[DFT (PBEsol)] yttrium lutetium mercury oxide (YLuHgO2) (I4mm, #107): elastic stiffness coefficient c33 = 109.6 GPa, elastic stiffness coefficient c44 = 25.21 GPa, Poisson's ratio (Hill) = 0.302, isotropic aggregate VP = 3.798 km/s, polycrystalline transverse sound velocity = 2.021 km/s, Debye temperature derived from elastic moduli = 258.9 K
[DFT (PBEsol)] ordered Ge0.5Si0.5HfSb (P-4m2, #115): elastic stiffness coefficient c33 = 231.1 GPa, elastic stiffness coefficient c44 = 94.21 GPa, direction-averaged Drude plasma frequency = 4.440 eV, unscreened plasma energy in the basal plane = 5.093 eV, unscreened plasma frequency along c = 2.696 eV, direction-averaged ρλ = 17.81 10⁻¹⁶ Ω m²
[HISS] Ba-Zn-In compound BaZnIn3 (I-4m2, #119): elastic stiffness coefficient c33 = 80.74 GPa, elastic stiffness coefficient c44 = 18.38 GPa, Poisson's ratio (Hill) = 0.285, isotropic aggregate VP = 3.309 km/s, polycrystalline transverse sound velocity = 1.815 km/s, Debye temperature derived from elastic moduli = 198.8 K
[r2SCAN+rVV10] Re1 S2 Se4 Sn2 (P3m1, #156): elastic stiffness coefficient c33 = 31.65 GPa, elastic stiffness coefficient c44 = 9.34 GPa, Poisson's ratio (Hill) = 0.241